Calculated properties

| Compound | Space group | Case | Functional | Remark | Result |
|---|---|---|---|---|---|
| 2H-WSSe | - | ultrathin sheet, 3 ML | r²SCAN+D3(BJ) | - | hole mass (harmonic mean over directions) 1.094 m_e |
| rhombohedral Al$_3$InAsSb$_3$ | #160 | - | r²SCAN | - | hole mass (harmonic mean over directions) 0.189 m_e; highest zone-centre vibration of the computed cell 336.7 cm⁻¹; energy of mixing from In4AsSb3 and Al4AsSb3 in the P-43m structure 7.874 meV/atom |
| orthorhombic WB$_4$ (tungsten tetraboride) | #71 | +1.5% biaxial strain in the (001) plane | r²SCAN | - | density of states within about 0.4 eV of the Fermi level 0.096 states/eV per atom |
| tetragonal Ca$_2$WMoO$_8$ | #82 | - | HSE06@PBE | - | calculated band gap 5.42 eV |
| InN | F-43m | (110) surface, 7.1 Å film | HSEsol | - | ionization energy 6.01 eV |
| tetragonal CsRbCl$_2$ | #123 | - | CHGNet 0.3.0 (machine-learned potential) | - | energy of mixing from CsCl and RbCl in the Fm-3m structure 7.609 meV/atom |
| tetragonal Mn$_2$Al$_5$(100) surface | #127 | 4.4 Å slab | GGA-PBEsol | - | work function 4.19 eV |
| TiNbRh5Cu2Al5 | P4mm | - | optB88-vdW | doubtful: it includes the strain energy of another functional's geometry | energy of mixing from Ti2Rh5Cu2Al5 and Nb2Rh5Cu2Al5 in the P4mm structure 4.269 meV/atom |
| trigonal PtS$_2$ (platinum(IV) sulfide) | #164 | ultrathin sheet, 2 ML | rev-vdW-DF2 | - | electron effective mass 0.36 electron masses |
| tetragonal IrPd$_2$NiGe$_2$(001) surface | #115 | 19.3 Å slab | GGA-PBEsol | - | work function 4.78 eV |
| B11 ZrAg | #129 | Au at the Ag position (AuAg), 1 out of 16 | GGA-PBEsol | - | density of states within about 0.4 eV of the Fermi level 0.546 states/eV per atom |
| rhombohedral Hf$_2$CN(10$\bar{1}$0) surface | #166 | 5.5 Å slab | LDA | - | surface energy 3.96 J/m² |
| CaSb2 | P21/m | (010) surface, 8.6 Å film | GGA-PBE | - | density of states within about 0.2 eV of the Fermi level 0.488 states/eV per atom |
| GaGeTe (gallium germanium telluride) | - | neutral Ge-on-Te antisite defect (GeTe) in a sheet, 24-site supercell | HSE | doubtful | electron affinity 4.37 eV |
| trigonal AuAgSn$_2$(10$\bar{1}$0) surface | #164 | 14.9 Å slab | LDA | - | work function 4.47 eV |
| rhombohedral In$_2$SeS | #160 | ultrathin sheet, 1 monolayer | LDA | doubtful: it includes the strain energy of another functional's geometry | formation energy -0.51 eV per atom |
| hexagonal diamond Si | P63/mmc | (10-10) surface, 13.3 Å film, hydrogen-capped | LDA | doubtful: it includes the strain energy of another functional's geometry | surface energy relative to the bulk and H2 molecules 0.013 J/m² |
| Na3TaS4 | P-43m | neutral Ta vacancy, 32-atom cell, from the pure elements | r²SCAN | - | formation energy 10.13 eV |
| rock-salt yttrium arsenide(001) surface | #225 | 23.0 Å slab | GGA-PBEsol | doubtful | work function 4.16 eV |
| TiNbW2Al12 | No. 139 | - | r²SCAN | - | density of states within about 0.4 eV of the Fermi level 0.268 states/eV per atom |
| InSe (indium monoselenide) | - | Sn at the In position (SnIn) in a sheet, 1 out of 24 | r²SCAN | - | calculated widest gap near the Fermi level 1.526 eV; calculated gap between filled and empty levels 0.000 eV |
| Cu2ZnSnS4 | I-4 | In substituting for Sn, 1 in 4 | GGA-PBEsol | - | substitution energy -0.25 eV |
| orthorhombic Mg$_5$ZnO$_6$ | #38 | neutral missing O atom (VO) (site 5 of 6), 48-atom cell, chemical potentials of the pure elements | GGA-PBEsol | - | formation energy 5.55 eV |
| monoclinic Pd$_4$Ni$_2$Sn$_2$Ge | #6 | - | GGA-PBEsol | doubtful: the cell and its end members may not have kept one structure | energy of mixing from Pd4Ni2Ge3 and Pd4Ni2Sn3 in the Amm2 structure 28.91 meV/atom |
| Mg2CdO3 | C2/m | (100) surface, 6.6 Å film | GGA-PBEsol | - | electron affinity 3.15 eV |
| SiO$_2$ (silicon dioxide) | - | (110)-oriented film, approx. thickness 9 Å, Se instead of the outermost O | RPBE | - | calculated band gap 0.00 eV |
| orthorhombic MgZn$_2$O$_3$(110) surface | #36 | 9.7 Å slab | GGA-PBE | - | surface energy 1.04 J/m² |
| monoclinic SiC (silicon carbide) | #12 | neutral missing Si atom (VSi) (3-fold site), Si-rich limit, 48-atom supercell | WC | doubtful: it includes the strain energy of another functional's geometry | formation energy 2.92 eV |
| trigonal Ga$_3$NPAs | #156 | - | LDA | - | lattice constant a 3.654 Å; lattice constant c 9.051 Å |
| cubic PbGe(110) surface | #216 | 6.8 Å slab | GGA-PBE | - | surface energy 0.45 J/m² |
| Al$_5$Ga$_3$Te$_4$Se$_4$ | - | ultrathin sheet | GGA-PBE | doubtful | electron affinity 3.82 eV |
| MoWSe3Te | - | sheet | HSE06@PBE | - | calculated band gap 1.84 eV |